hexagonal LuAu2 (space group P6/mmm), [0001] axis strained uniaxially by +2.4% by vdW-DF-cx -> mean density of states in a window of roughly ±0.2 eV centred on EF 0.595 states/eV per atom, average Fermi velocity 6.116 10⁵ m/s, σ_uniaxial (tensile > 0) 3.027 GPa
TiPtGe (space group P4/nmm), +1.5% biaxial strain in the (001) plane by LDA (VWN) -> mean density of states in a window of roughly ±0.2 eV centred on EF 0.380 states/eV per atom
monoclinic ZnV2Se4 (space group C2/m) by r2SCAN meta-GGA -> mean density of states in a window of roughly ±0.2 eV centred on EF 0.444 states/eV per atom
FePt3Ni4 (space group Immm) by MS-B86bl -> mean density of states in a window of roughly ±0.2 eV centred on EF 0.837 states/eV per atom, spin polarization around the Fermi energy -68.28 %, highest spin magnetic moment among all atomic sites 3.270 μB
tetragonal Mn4HgO5 (space group I4/m), keeping the Cd4HgO5 lattice by DFT (PBEsol) -> mean density of states in a window of roughly ±0.2 eV centred on EF 0.438 states/eV per atom, spin polarization around the Fermi energy 86.83 %, highest spin magnetic moment among all atomic sites 4.209 μB
L12 NbCo3, +1.6% [001] uniaxial strain, lateral dimensions fixed by LDA+SOC -> mean density of states in a window of roughly ±0.2 eV centred on EF 1.105 states/eV per atom, average Fermi velocity 2.451 10⁵ m/s
trigonal V2W7 (space group P-3m1) by DFT-LDA -> mean density of states in a window of roughly ±0.2 eV centred on EF 0.404 states/eV per atom
tetragonal UPS (space group P4/nmm) by AM05+U+SOC -> mean density of states in a window of roughly ±0.2 eV centred on EF 0.384 states/eV per atom, highest spin magnetic moment among all atomic sites 1.412 μB, magnitude of the largest atomic orbital magnetic moment 3.265 μB [expt.: ordered moment = 1.6 μB (ZrSiS type, for U)]
rhombohedral Al2W3 (space group R-3m) by HSE06 hybrid DFT -> mean density of states in a window of roughly ±0.2 eV centred on EF 0.273 states/eV per atom
monoclinic Ru4NiAl5 (space group C2/m), [010] axis strained uniaxially by +1.5% by DFT (PBEsol) -> mean density of states in a window of roughly ±0.2 eV centred on EF 0.540 states/eV per atom, total energy per atom referenced to zero strain 2.666 meV per atom, σ_uniaxial (tensile > 0) 4.442 GPa
monoclinic Hf5Se3S (space group Cm), keeping the Ti5Se3S lattice by DFT (PBEsol) -> mean density of states in a window of roughly ±0.2 eV centred on EF 0.459 states/eV per atom
rhombohedral Pt3Te2 (space group R32), biaxial ε∥ = -0.75%, (11-20) plane by mBEEF -> mean density of states in a window of roughly ±0.2 eV centred on EF 0.313 states/eV per atom
tetragonal FeNiAl2 (space group P4/mmm) by r2SCAN meta-GGA -> mean density of states in a window of roughly ±0.2 eV centred on EF 0.470 states/eV per atom, average Fermi velocity 3.456 10⁵ m/s
Ni3AgSn2Sb (space group Cm), +3% biaxial strain in the (100) plane by TASK -> mean density of states in a window of roughly ±0.2 eV centred on EF 0.407 states/eV per atom
tetragonal ordered InAs0.5P0.5 (space group P4/mmm), +0.75% [001]/[110] shear strain by DFT (PBEsol) -> mean density of states in a window of roughly ±0.2 eV centred on EF 0.569 states/eV per atom
HfTi4MoSi4 (space group P4/m), +1.2% uniaxial strain along [110] by OFR2 -> mean density of states in a window of roughly ±0.2 eV centred on EF 0.467 states/eV per atom